| Formula | Theory | Remark | Rate per path of hopping in the easiest direction (25 °C) [s⁻¹] | Rate per path of hopping in the easiest direction (100 °C) [s⁻¹] | Rate per path of hopping in the easiest direction (250 °C) [s⁻¹] | Rate per path of hopping in the easiest direction (400 °C) [s⁻¹] |
|---|---|---|---|---|---|---|
| single Ru adatom on Nb(1 ML, pseudomorphic)/Mo(110) | transition-state theory on r2SCAN+rVV10 | not checked against measurements; the added element's arrangement is assumed | 270 | 26000 | 4.7e+06 | 8.3e+07 |